Computed values

one adsorbed Y atom on an Al(100) substrate was studied in r2SCAN+rVV10, where its distance to the nearest Al atom (at the easiest hop's saddle) equals 2.75 Å, its height above the clean surface's outermost atom (at the easiest hop's saddle) equals 1.92 Å and its magnitude of its Hirshfeld spin moment (at the easiest hop's saddle) equals 0.00 μB.